Simulation summary

1. YTa2N4 [Cmcm], (130) facet, outermost layer YN, subsurface 2 N: DFT (r2SCAN) surface energy 1.4 J/m2
2. TaRh2 [Pnma], (013) facet, outermost layer TaRh2, subsurface TaRh2: DFT (r2SCAN) surface energy 2.4 J/m2
3. CoNi7Si8 [P-1], (010) surface, ending in Ni over Si, Si, Ni, Ni, Si and Ni: DFT (r2SCAN) surface energy 2.0 J/m2
4. VSiO3 [C2/c], (010) facet, outermost layer VO2, subsurface VSi2O2: r²SCAN+U surface energy 1.4 J/m2
5. YbAu2Si2 [I4/mmm], (001) facet, outermost layer a half layer of Au, subsurface Si: DFT (r2SCAN) surface energy 1.1 J/m2
6. Y4IrTe2Se [P2/m], (100) facet, outermost layer a half layer of TeSe, subsurface Y: r²SCAN+rVV10 surface energy 1.0 J/m2
7. NP-LaPtSn, (001) facet, outermost layer PtSn, subsurface La: DFT (r2SCAN) surface energy 1.2 J/m2
8. YbCrO3 [Pnma], (001) surface, ending in 2 O over O: DFT (r2SCAN) surface energy 1.8 J/m2
9. FeNb3S6 [P6322], (0001) facet, outermost layer a half layer of Fe, subsurface 3 S: DFT (r2SCAN) surface energy 0.6 J/m2
10. Fe(SO4)2 [C2/m], (112) surface, ending in O over O: r²SCAN+rVV10 surface energy 0.3 J/m2
11. Zr3Se [P42/n], (100) facet, outermost layer Zr, subsurface Se: DFT (r2SCAN) surface energy 1.6 J/m2
12. Sm3Ir [Pnma], (100) facet, outermost layer 2 Sm, subsurface Ir: DFT (r2SCAN) surface energy 1.1 J/m2